Calculated properties

When Mn_2 on TiN(111):O, with O in all sites of the next N layer (lowest-energy geometry found, no chemical reaction with the support) is calculated with DFT (PBEsol) (remark: the same calculation in r2SCAN+rVV10 missed its lab check; an idealized termination), the energy released per atom when isolated adatoms aggregate into the cluster (positive if exothermic) is -0.26 eV, the detachment energy of one atom to an isolated adatom is -0.52 eV and the cohesive energy per atom of the adsorbed cluster, including its bonding to the surface, vs. free atoms (positive = bound) is 2.76 eV.

When the Si-Cl pair (SiZr–ClO) in monoclinic zirconium dioxide (P21/c) (lowest-energy structure taken separately for each charge) is calculated with DD-r²SCAN (remark: not checked against measurements), the ε(+/-) − Ev is 5.35 eV, the dε(+1/-1)/dP, referenced to the VBM is 4 meV/GPa and the rate of change with pressure of EC − ET for the (+1/-1) level is -2 meV/GPa.

We ran r²SCAN+rVV10 on one H2 molecule in LaAlO3 in non-crystalline form (remark: not checked against measurements; a learned potential made the glass; for the intact gas, which may also react with the glass; in some cells the gas reacts beyond the saddle, or a lower site may be missing, or a lower path may be missing, or a structure isn't fully relaxed) and found that its median of ETS − E_min for diffusion over 5 cells (TS: highest point of the easiest path through the glass, min: lowest-energy site) is 1.24 eV and its diffusion barrier including zero-point energy, from the lowest-energy site to the top of the easiest path through the glass (median over 5 cells) is 1.28 eV.

When the reaction Zr(NEtMe)4 → Zr(NEtMe)3* + NEtMe* (dissociative adsorption) on bare α-Al2O3(0001) (1.37 nm² supercell) is calculated with r²SCAN+rVV10, the surface-normal dipole change per cell (outward positive), from the surface before the step to the adsorbed products is 0.39 e Å.

When cubic scandium trialuminide (Pm-3m) (L12 phase, under P = 8 GPa, tensile loading along [111], remaining stress components relaxed, stress and strain referred to the hydrostatically compressed state) is calculated with DFT (r2SCAN), the interatomic distance for the most elongated Al–Al neighbor pair under 27.5% tensile strain is 3.337 angstrom, the interatomic distance for the most elongated Al–Al neighbor pair under 30% tensile strain is 3.388 angstrom, the interatomic distance for the most elongated Al–Al neighbor pair under 32.5% tensile strain is 3.438 angstrom and the interatomic distance for the most elongated Al–Al neighbor pair under 35% tensile strain is 3.489 angstrom.

When the 16 O atoms (those within 4 Å of the defect) at an O vacancy with one H 2.6 Å away (charge -1; as H on metal; the missing O was bonded to 4 Ga; the metals nearest to the vacant site are Ga at 1.5 Å, Ga at 1.8 Å, Ga at 2.3 Å, Ga at 2.3 Å and Ga at 3.3 Å) in amorphous Ga2O3 is calculated with DFT (r2SCAN) (remark: not checked against measurements; a learned potential made the glass; metals trap two of the electrons; without the cell's charged background, about 0.2 eV higher per unit of positive charge), the mean initial-state ΔEB(O 1s) relative to the same atoms with no defect is -0.17 eV.

When Si2H6 adsorbed on Ni/Si-terminated NiSi(111) precovered with 0.6 iPr-dad per nm² (1.54 nm² cell, iPr-dad: 1,4-diisopropyl-1,4-diazabutadiene) is calculated with rev-vdW-DF2 (remark: an adsorbed state may be short-lived), the d_min(Si–Ni), adsorbate Si to surface Ni is 2.33 angstrom, the shortest bond from adsorbate Si to surface Si is 2.81 angstrom, the d_min(H–Ni), adsorbate H to surface Ni is 1.60 angstrom, the longest intra-adsorbate Si-H bond length is 1.70 angstrom and the Si–Si bond length in the adsorbate is 2.36 angstrom.

When the Fe-Au pair (Fe_i–Au_Si) in diamond cubic silicon (charge 0, spin 3/2, about Cs symmetry, nucleus: Si with 4 Si at 2.35 to 2.41 Å and 1 Fe at 2.64 Å, 2.64 Å from the atom with the most spin) is calculated with DD-PBE0 on HSE06 geometries, the site spin magnetisation (Voronoi-cell integration) is 0.013 electrons.